HfTa2AlC2 (space group P63/mmc), Ti substituting for Hf, 12.5% Ti / MS-PBEl / density of states within about 0.4 eV of the Fermi energy: 0.280 states/eV per atom